First-principles data

eta-AuSn₄ in No. 68, +3% uniaxial strain along [100], other dimensions held
functional: r2SCAN meta-GGA
lowest Γ-point phonon frequency excluding acoustic modes (imaginary reported as negative): 28.28 cm-1

Hf3CN2 in Immm, on the lattice of Ti3CN2
functional: HSE12s
theoretical band gap Eg: 0.00 eV

Zn₂STe in No. 156, +1.5% uniaxial strain along [0001]
functional: N12
strain energy per atom: 1.499 meV per atom
σ (uniaxial, tension positive): 1.558 GPa

Cu2InGaS4 in I-4
functional: DD-RSH-CAM
theoretical band gap Eg: 2.25 eV

TiNb₂ in No. 227
functional: vdW-DF3-opt1
density of electronic states g(E) within roughly 0.2 eV on either side of the Fermi level: 2.093 states/eV per atom

LaAu2Pt3 in Cmmm
functional: DFT (PBEsol)
V/N: 19.1 Å^3/atom

LaAlO₃ in No. 74
functional: HSE06 hybrid DFT
theoretical band gap Eg: 5.22 eV
measured: LaAlO3 (amorphous): band gap 5.6 eV

LaSi₂NbO₈ in No. 82
functional: DFT (PBEsol)
long-wavelength refractive index n∞ averaged over polarisation directions: 2.255
Δn (ne − no): -0.045

Cd₃Hg₃Se₂S₄ in No. 8
functional: r²SCAN+rVV10
mh* (harmonic average over directions): 0.164 mₑ

CdAu₅Al in No. 123
functional: PET-OMat-S (machine-learned potential)
Voigt–Reuss–Hill shear modulus: 23.10 GPa
VRH-averaged elastic modulus E: 64.65 GPa
C11: 134.2 GPa
C12: 82.89 GPa
C13: 97.37 GPa
C33: 146.4 GPa

Fe₇Al₂ in No. 164, at 9 GPa
functional: r²SCAN+rVV10
V/N: 11.4 Å^3/atom

MgCN₂ in No. 194, +6.75% shear strain between [1-100] and [0001]
functional: DFT (PBEsol)
remark: without LO-TO splitting
highest optical phonon frequency at Γ: 2250 cm-1

GaVO₄ in No. 63
functional: r2SCAN meta-GGA
static dielectric constant: 10.4

LaAgOSe in P4/nmm
functional: DFT-LDA
V/N: 18.5 Å^3/atom

Sr₅Se₄Te in No. 71, +3.6% uniaxial strain along [001]
functional: DFT (PBEsol)
remark: without LO-TO splitting
highest optical phonon frequency at Γ: 174 cm-1

Li₂BaSbP in No. 107, on the lattice of Li2BaAsP
functional: HSE06 hybrid DFT
theoretical lowest direct bandgap: 0.577 eV

Ca₃SnS₄ in No. 123
functional: DFT-LDA
Voigt–Reuss–Hill shear modulus: 40.21 GPa
VRH-averaged elastic modulus E: 100.2 GPa
polycrystalline Poisson's ratio ν (Hill average): 0.246
longitudinal acoustic velocity (polycrystalline average): 5.914 km/s
transverse sound velocity vt of the polycrystalline aggregate: 3.430 km/s

Ca₂TaNO₃ in No. 63
functional: HSE06 hybrid DFT
formation enthalpy: -2.61 eV atom⁻¹

Sc2ZrGaO in P4/mmm
functional: WC
V/N: 16.2 Å^3/atom

AlInGa2As3Sb in Amm2, +1.5% biaxial strain in the (001) plane
functional: HISS+SOC
theoretical band gap Eg: 0.57 eV

Cd4SeS2Te in Pm
functional: r2SCAN meta-GGA
V/N: 28.5 Å^3/atom

Co₅Al₂In in No. 139
functional: MACE-MPA-0 (machine-learned potential)
Voigt–Reuss–Hill shear modulus: 82.65 GPa
VRH-averaged elastic modulus E: 213.1 GPa
frequency of the highest optical mode at Γ in the computed cell: 338.1 cm-1
polycrystalline Poisson's ratio ν (Hill average): 0.289
longitudinal acoustic velocity (polycrystalline average): 6.007 km/s
transverse sound velocity vt of the polycrystalline aggregate: 3.271 km/s

Rb2I2BrCl in P-1, 2 + 2 superlattice
functional: N12
mh* (harmonic average over directions): 2.501 mₑ

BaCaAg₄S₄ in No. 12
functional: r2SCAN meta-GGA
lowest Γ-point phonon frequency excluding acoustic modes (imaginary reported as negative): 37.24 cm-1